Computed values

reaction RuCp2* → Ru(cyclo[CCHCHCHCH])(Cp)* + H* on Ru(0001) precovered with 1.9 (Cp) per nm², cell cross-section 1.59 nm^2
functional: harmonic transition-state theory on RPBE//rev-vdW-DF2
remark: may be too fast, as any rise to the separated fragments isn't counted; the reactant is unbound in this method, so this means little
log10 of the forward rate constant in s⁻¹ (200 °C): 5.1
log10 of the forward rate constant in s⁻¹ (300 °C): 6.4
log10 of the forward rate constant in s⁻¹ (400 °C): 7.4

the reaction BH2Br* → BHBr* + H* on Mo(110)
functional: harmonic transition-state theory on optB88-vdW//rev-vdW-DF2
remark: the same calculation in rev-vdW-DF2 missed its lab check on barriers
log10 of the forward rate constant in s⁻¹ (200 °C): 8.2
log10 of the forward rate constant in s⁻¹ (300 °C): 9.2
log10 of the forward rate constant in s⁻¹ (400 °C): 9.9
log10 of the backward rate constant in s⁻¹ (300 °C, per site at unit coverages): 8.1
log10 of the reaction probability per collision from the gas (300 °C): 0.0